First-principles data

ωB97M-V/C-PCM//B3LYP-D4 predicts that the aqueous-phase oxidation of InCl2(H2O)-AsH2 (a model cluster for InAs) with Br2 at the In-As bond (3 extra explicit H2O, [etchant] = 1 M, multistep oxidation, not the lowest path found) (remark: this method missed its lab check; rough, as a constrained structure stands in for a saddle; the vibrations don't confirm a saddle; the metal has fewer neighbors than in many solids, so may react far more easily than its film; the metal may hold too few waters; ωB97M-V's barriers on metals are below measured ones) has a Gibbs free energy barrier at 25 °C (largest rise from the reactants or any preceding minimum) of 28.9 kJ/mol.
transition-state theory with Eckart tunneling on CCSD(T)//ωB97X-D3(BJ) predicts that the gas-phase oxidative addition of HCl to CuI to form CuHClI (remark: the same calculation in ωB97M-V missed its lab check on rates; a large T1 diagnostic; needs a change of spin, so may be far slower; may be far slower at low pressure; a path in another spin may be far faster; its basis overbinds saddles with such heavy atoms, so the barrier is probably too low) has a log10 of the high-pressure-limit rate constant (cm³ molecule⁻¹ s⁻¹) for the triplet pathway at 100 °C of -48.7, a log10 of the high-pressure-limit rate constant (cm³ molecule⁻¹ s⁻¹) for the triplet pathway at 200 °C of -40.7, a log10 of the high-pressure-limit rate constant (cm³ molecule⁻¹ s⁻¹) for the triplet pathway at 300 °C of -35.5 and a log10 of the high-pressure-limit rate constant (cm³ molecule⁻¹ s⁻¹) for the triplet pathway at 400 °C of -31.8.
GGA-PBEsol predicts that TiO2:Al,H (rutile, 1 Al_Ti + 1 H_i in 8 f.u.) (RuO2-clamped (110) epitaxial film, most stable arrangement identified, space group P1, ideal rutile axis convention with a ≤ b) (remark: the same calculation in PBEsol on the r2SCAN+rVV10 structure missed its lab check) has an electronic dielectric constant along a of 6.50, an ε_∞ (E ∥ b) of 6.62 and a clamped-ion dielectric constant in the c direction of 7.14.
HSE06 on r2SCAN geometries predicts that an O atom (bonded to 2 In, 1 Ga and 1 Zn; 3.61 Å from the defect) at interstitial H (charge -1; as a hydroxyl; nearest metals Ga at 2.4 Å, Ga at 2.5 Å, Zn at 2.5 Å, Ga at 2.8 Å and In at 2.8 Å) in a-InGaZnO4 (cooling rate 3 K/ps) (remark: such values missed their lab check; a learned potential made the glass; the structure isn't a minimum in HSE06; metals trap two of the electrons, and in HSE06 such forms are almost never as stable as charge +1; includes a lasting rearrangement of the glass) has a C_Q(¹⁷O) of -1.80 MHz.
HSE06-D3(BJ)//r2SCAN+rVV10 predicts that 1,3-dimethylimidazol-2-ylidene adsorbed on amorphous HfO2 surface with an OH density of 6.7 nm⁻² (in-plane cell area 1.19 nm²) (remark: not checked against measurements; one patch of a glass that a learned potential made) has a molecular ΔE_ads (negative for binding) of -1.81 eV.
r²SCAN gives the N–Si complex (N_Ge–Si_Ge) in diamond-cubic Ge (at the measured lattice, charge -1, atom: Ge with 1 N at 1.97 Å and 3 Ge at 2.45 to 2.54 Å, 2.0 Å from the defect) a net Bader charge on Ge in the ground state of 0.48 e and a change in Ge Bader charge relative to the perfect crystal of 0.48 e.
GGA-PBEsol predicts that the Ta-Be compound Ta2Be (#140) (remark: not checked against measurements) has a total Fermi surface area, summed over both spins of 28.9 Å⁻², an average Fermi velocity of 4.08 ×10⁵ m/s and a density of states at the Fermi level of 0.774 states/(eV atom).
B2GP-PLYP-D3(BJ)//ωB97X-D3(BJ) predicts that dissociative electron attachment to gas-phase ZnH(CF3) yielding H⁻ and Zn(CF3) (remark: not checked against measurements) has a thermochemical onset at 0 K of 2.75 eV.